Calculated properties

When rhombohedral Se8 Sn3 Te1 (R-3m) is calculated with vdW-DF-cx, the atomic volume is 26.6 Å³/atom.
When rhombohedral Hf1 O6 Sc2 Sr1 (R3) is calculated with DFT-PBEsol, the ΔHf is -3.46 eV/atom.
We ran DFT-PBEsol on tetragonal Be1 Ge2 Mg1 P4 (I-4) (-2.4% equibiaxial strain in (001)) and found that its wavenumber of the lowest-lying optical phonon at the Brillouin zone centre (negative if imaginary) is 103.4 cm⁻¹.
When orthorhombic Hg3 Mg1 Se2 Te2 (Cmm2) is calculated with PET-OMat-S (machine-learned potential) (remark: without LO-TO splitting), the maximum zone-center phonon frequency (no LO-TO splitting) is 266 cm⁻¹.
We ran DFT-r2SCAN on IrCu3 (P-6m2) and found that its density is 12.75 g/cm^3, its mean nearest-neighbour distance is 2.547 Å, its a-axis lattice constant is 2.617 Å, its lattice parameter c is 8.407 Å and its average Ir-site bond length (12 nearest neighbors) is 2.636 Å.
When chalcopyrite copper indium ditelluride (applied [110]–[001] shear of +1.8%) is calculated with DFT-r2SCAN, the wavenumber of the lowest-lying optical phonon at the Brillouin zone centre (negative if imaginary) is 51.28 cm⁻¹.
We ran DFT-r2SCAN on Mn6InGaC2 (Fm-3m) (+2% uniaxial strain along [001], other dimensions held) and found that its electronic density of states near the Fermi level (within about 0.2 eV) is 0.444 states/eV per atom, its spin polarization ratio near the Fermi energy is -39.37 %, its highest spin magnetic moment among all atomic sites is 3.295 μ_B, its strain energy is 3.967 meV atom⁻¹ and its tension-positive uniaxial stress is 4.835 GPa.
When rhombohedral C2 Zr3 (R3m) is calculated with DFT-PBEsol, the basal-plane ρλ is 20.33 10⁻¹⁶ Ω m², the ρλ along the c-axis is 53.87 10⁻¹⁶ Ω m², the polycrystalline Poisson's ratio ν (Hill average) is 0.310, the vL (polycrystal) is 5.983 km s⁻¹, the transverse acoustic velocity vT in polycrystalline form is 3.137 km s⁻¹ and the Debye temperature from elastic wave velocities is 420.5 K.
We ran DFT-HSE06 on tetragonal Au1 Ti2 (I4/mmm) and found that its stiffness matrix element C13 is 134.0 GPa, its stiffness matrix element C33 is 188.0 GPa, its stiffness matrix element C44 is 111.9 GPa, its polycrystalline Poisson's ratio ν (Hill average) is 0.304, its vL (polycrystal) is 5.025 km s⁻¹ and its transverse acoustic velocity vT in polycrystalline form is 2.664 km s⁻¹.
When tetragonal Ru1 Ta2 Ti2 (I4/mmm) is calculated with BLYP, the electronic density of states near the Fermi level (within about 0.2 eV) is 1.383 states/eV per atom.
We ran DFT-PBEsol on Ga2InN2As (P3m1) and found that its atomic volume is 16.2 Å³/atom.
When trigonal C2 Lu3 (P-3m1) is calculated with DFT-r2SCAN, the density is 9.613 g/cm^3, the mean nearest-neighbour distance is 2.353 Å, the a-axis lattice constant is 3.513 Å, the lattice parameter c is 8.871 Å and the mean radius of the first coordination shell around the lutetium site is 2.424 Å.
When rhombohedral Cd3 Hg4 Se2 Te5 (R3m) is calculated with BEEF-vdW, the ΔHf is -0.23 eV/atom.
We ran DFT-PBEsol on trigonal Cd1 Pb1 S3 Sn1 (P3m1) and found that its wavenumber of the lowest-lying optical phonon at the Brillouin zone centre (negative if imaginary) is 55.17 cm⁻¹.
When TiAlTa2C4 (P2/m) is calculated with DFT-r2SCAN, the a-axis lattice constant is 5.361 Å, the lattice parameter b is 3.105 Å, the lattice parameter c is 5.382 Å, the density is 9.556 g/cm^3, the mean nearest-neighbour distance is 2.183 Å and the conventional unit-cell parameter β is 109.9 deg.
We ran DFT-PBEsol on orthorhombic Mo3 Rh1 (Immm) (remark: without LO-TO splitting) and found that its maximum zone-center phonon frequency (no LO-TO splitting) is 243 cm⁻¹.
When tetragonal Mo1 Ni2 Ti3 (P4/mmm) is calculated with PET-OMat-S (machine-learned potential), the Hill-averaged shear modulus GH is 45.04 GPa, the Hill-averaged Young's modulus is 123.2 GPa, the stiffness matrix element C11 is 223.6 GPa, the stiffness matrix element C12 is 155.3 GPa, the stiffness matrix element C13 is 99.15 GPa and the stiffness matrix element C33 is 241.2 GPa.
When orthorhombic B4 Ca2 Co4 N1 O1 (Cmmm) (ε = +2.4% along [100], all other strain components zero) is calculated with r2SCAN+rVV10, the electronic density of states near the Fermi level (within about 0.4 eV) is 0.515 states/eV per atom, the strain energy is 6.519 meV atom⁻¹ and the tension-positive uniaxial stress is 8.161 GPa.
We ran DFT-HSE06 on Zr5Hg (P4/mmm) and found that its wavenumber of the lowest-lying optical phonon at the Brillouin zone centre (negative if imaginary) is 65.18 cm⁻¹.
When NaMgAs (F-43m) is calculated with r2SCAN0, the theoretical min. direct gap is 2.693 eV.
When BaFe2PAs (I4mm) is calculated with DFT-HSE06, the bulk elastic modulus is 91 GPa.
When monoclinic Al1 As1 N3 Sb3 (Pm) is calculated with DFT-HSE06, the electronic density of states near the Fermi level (within about 0.2 eV) is 0.174 states/eV per atom.
We ran DFT (LDA) on monoclinic Pb1 Si1 Sn2 (C2) and found that its Debye temperature from elastic wave velocities is 227.2 K.
We ran DFT-HSE06 on orthorhombic Al5 Ir1 (Pmmm) (+0.8% equibiaxial strain in (010)) and found that its theoretical electronic band gap is 0.00 eV.
We ran MACE-MPA-0 (machine-learned potential) on cubic Ge1 Ti7 (Pm-3) and found that its atomic volume is 16.3 Å³/atom.
We ran rigid-ion Morse (force field) on Mg4ZnO5 (Immm) and found that its Hill-averaged shear modulus GH is 103.1 GPa, its Hill-averaged Young's modulus is 257.9 GPa, its polycrystalline Poisson's ratio ν (Hill average) is 0.251, its vL (polycrystal) is 8.516 km s⁻¹, its transverse acoustic velocity vT in polycrystalline form is 4.913 km s⁻¹ and its Debye temperature from elastic wave velocities is 768.6 K.
We ran MVS on orthorhombic Hg2 Mg1 S3 (Imm2) and found that its theoretical min. direct gap is 1.716 eV.
We ran DFT-HSE06 on tetragonal strontium tungsten oxide (under uniaxial strain of +0.8% in the [110] direction) and found that its theoretical electronic band gap is 6.05 eV.
When LiTaIrAl (F-43m) (+4.5% biaxial strain in the (001) plane, other dimensions held) is calculated with r2SCAN+D3(BJ), the wavenumber of the lowest-lying optical phonon at the Brillouin zone centre (negative if imaginary) is 138.8 cm⁻¹, the ⟨ε∞⟩ is 19.15 and the mean long-wavelength refractive index is 4.376.
We ran DFT-PBEsol on trigonal Ba1 P2 Pd2 Sr1 (P-3m1) (remark: without LO-TO splitting) and found that its maximum zone-center phonon frequency (no LO-TO splitting) is 298 cm⁻¹.
When rhombohedral As4 B4 In1 N1 (R3m) (-2.4% equibiaxial strain in (10-10)) is calculated with DFT-PBEsol, the theoretical electronic band gap is 0.21 eV.
When trigonal Au1 Pd1 Pt1 Sn2 (P3m1) is calculated with DFT-PBEsol, the wavenumber of the lowest-lying optical phonon at the Brillouin zone centre (negative if imaginary) is 46.49 cm⁻¹.